DFT results

1. orthorhombic In2SiO5 in Pnnm: HSE computed band gap 3.84 eV